Simulation summary

[harmonic transition-state theory on rev-vdW-DF2] RuO(CH2CHCH2)* → RuO* + CH2CHCH2* on Ru(0001) (remark: this method missed its lab check on barriers): log10(k_1/s⁻¹), forward step, T = 200 °C = 5.2, log10(k_1/s⁻¹), forward step, T = 300 °C = 6.6, log10(k_1/s⁻¹), forward step, T = 400 °C = 7.5, log10 k_b (s⁻¹ per site, unit coverages) at 300 °C = 6.9
[harmonic transition-state theory on r2SCAN+rVV10//rev-vdW-DF2] the reaction TaF5* + SiI3* → TaF4* + SiFI3* on Si-terminated TaSi2(10-12) (remark: the same calculation in rev-vdW-DF2 missed its lab check on barriers; further bonds break past the saddle): log10 of the site-normalized forward rate constant in s⁻¹ at unit coverages, 200 °C = 5.8, log10 of the site-normalized forward rate constant in s⁻¹ at unit coverages, 300 °C = 7.0, log10 of the site-normalized forward rate constant in s⁻¹ at unit coverages, 400 °C = 7.8, log10 k_b (s⁻¹ per site, unit coverages) at 300 °C = 11.9
[harmonic transition-state theory on rev-vdW-DF2] AlClI(ads) → AlCl(ads) + I(ads) on Al3Sc(111) with mixed Al/Sc termination (remark: this method missed its lab check on barriers): log10(k_1/s⁻¹), forward step, T = 200 °C = 12.2, log10(k_1/s⁻¹), forward step, T = 300 °C = 12.3, log10(k_1/s⁻¹), forward step, T = 400 °C = 12.3, log10 k_b (s⁻¹ per site, unit coverages) at 300 °C = 10.2
[harmonic transition-state theory on RPBE//rev-vdW-DF2] adsorbed Si2H6 + adsorbed F → adsorbed SiH3SiH2 + adsorbed HF on Si-terminated tetragonal MoSi2(112) (remark: a lower path, on which other bonds change too, may exist): log10 of the site-normalized forward rate constant in s⁻¹ at unit coverages, 200 °C = -8.4, log10 of the site-normalized forward rate constant in s⁻¹ at unit coverages, 300 °C = -4.8, log10 of the site-normalized forward rate constant in s⁻¹ at unit coverages, 400 °C = -2.3, log10 k_b (s⁻¹ per site, unit coverages) at 300 °C = 1.3